Computed values

When the In_Ga–F_i center in hexagonal GaN (charge -1, Cs symmetry) is calculated with HSE06 at r2SCAN's lattice (remark: further local modes may be missing), the interatomic distance d_F–Ga from the defect F, averaged over 3 adjacent Ga atoms is 2.005 angstrom.